Calculated properties

VNiP [P-62m], Ag-on-Ni substitution, site fraction 1/9; DFT-r2SCAN; ΔE_sub: 3.16 eV
Yb2Au2Pb [P4/mbm], Sn-on-Pb substitution, site fraction 1/6; SG4 (remark: doubtful: it includes the strain energy of another functional's geometry); ΔE_sub: -0.39 eV
HfIn2 [P4/mmm], Sn-on-In substitution, site fraction 1/16; DFT-r2SCAN; ΔE_sub: -0.28 eV
Ta4SiSe8 [F-43m], Sb-on-Si substitution, site fraction 1/4; optB88-vdW (remark: doubtful: it includes the strain energy of another functional's geometry); ΔE_sub: 0.05 eV
chalcopyrite CuAlSe2, Sn-on-Se substitution, site fraction 1/16; SevenNet-0 (machine-learned potential); ΔE_sub: 2.36 eV
Zr2Ta2WC5 [Cm], Hf-on-Zr substitution (site 2 of 2), site fraction 1/6; DFT-PBEsol; ΔE_sub: -0.11 eV
MgPd5 [R32], Ag substituting for Pd (next to 2 Mg and 10 Pd), 1 in 20; DFT-r2SCAN; ΔE_sub: 0.04 eV
CaTlTeI, Br substituting for I in a sheet, 1 in 9; PBEsol+D3(BJ) (remark: doubtful: it includes the strain energy of another functional's geometry); ΔE_sub: -0.45 eV
BeZnI4 [C2], S-on-I substitution, site fraction 1/24; r2SCAN+D4 (remark: doubtful: it includes the strain energy of another functional's geometry); ΔE_sub: 1.47 eV
K2RuBr6 [Fm-3m], Se substituting for Br, 1 in 24; DFT-r2SCAN (remark: doubtful: the cells may be in different spin or electronic states, so their differences needn't come from the stated change); ΔE_sub: 1.13 eV
BaH2O7Cl2 [C2/c], Br-on-Cl substitution, site fraction 1/4; MACE-MPA-0 (machine-learned potential); ΔE_sub: 0.28 eV
ZrAu2Ga [Fm-3m], Cd-on-Au substitution, site fraction 1/16; optB88-vdW (remark: doubtful: it includes the strain energy of another functional's geometry); ΔE_sub: 0.96 eV
Zr5Ni4Al [P4/m], Sc-on-Zr substitution (4-fold site), site fraction 1/15; DFT-PBEsol; ΔE_sub: -0.13 eV
Mg3Au4Sn [Im-3m], Sb-on-Sn substitution, site fraction 1/4; DFT-HSE06; ΔE_sub: 0.41 eV
Ca2Ru2O7 [I41/amd], S substituting for O (next to 4 Ca), 1 in 28; SevenNet-l3i5 (machine-learned potential); ΔE_sub: 3.30 eV
δ-Sb2Te, Sn-on-Sb substitution (site 1 of 3), site fraction 1/24; HSE06+D3(BJ) (remark: doubtful: it includes the strain energy of another functional's geometry); ΔE_sub: 0.04 eV
Mg3RhAg [C2/c], Li-on-Mg substitution (next to 2 Ag, 9 Mg and 3 Rh), site fraction 1/18; DFT-r2SCAN; ΔE_sub: 0.28 eV
RbCl2 [I4/mmm], S-on-Cl substitution (6-fold site), site fraction 1/20; SevenNet-l3i5 (machine-learned potential); ΔE_sub: 1.69 eV
Zn3V2O8 [Cmce], Fe substituting for V, 1 in 4; DFT-r2SCAN; ΔE_sub: 6.04 eV
Ba7Al13 [P-3m1], La-on-Ba substitution (site 2 of 4), site fraction 1/14; DFT-PBEsol; ΔE_sub: -0.57 eV
MgHgS2 [I-42d], As-on-S substitution, site fraction 1/16; DFT-r2SCAN; ΔE_sub: 2.49 eV
Pt3Al [P4/mbm], Li substituting for Al, 1 in 8; r2SCAN+SOC (remark: doubtful: it includes the strain energy of another functional's geometry); ΔE_sub: 1.26 eV
ZrIr2Pd [P4/mmm], Hf substituting for Zr, 1 in 8; r2SCAN+rVV10; ΔE_sub: -0.18 eV
Ti3B4 [C2/m], Ag substituting for Ti (7-fold site), 1 in 15; PET-OMAD-S (machine-learned potential); ΔE_sub: 3.37 eV